rhodochrosite (MnCO3) (R-3c), -0.5% uniaxial strain along [11-20] | PET-OMat-S (machine-learned potential) | strain energy per atom: 0.137 meV per atom | uniaxial normal stress (compression negative): -0.822 GPa
rutile-type SiO$_{2}$, [110] axis strained by -3.6%, remaining dimensions unchanged | DFT (LDA) | strain energy per atom: 23.00 meV per atom | uniaxial normal stress (compression negative): -28.30 GPa
BaMoS$_{3}$ (P6$_{3}$/mmc, #194), biaxially strained by -1.6% in the (11$\bar{2}$0) plane | SevenNet-l3i5 (machine-learned potential) | strain energy per atom: 3.309 meV per atom | mean in-plane stress σ$_{∥}$ (positive = tensile): -1.492 GPa
Ca$_{2}$H$_{3}$PO$_{6}$ (P$\bar{6}$2m, #189), [0001] axis strained by +3.6%, remaining dimensions unchanged | DFT (r2SCAN) | strain energy per atom: 4.709 meV per atom | uniaxial normal stress (compression negative): 3.901 GPa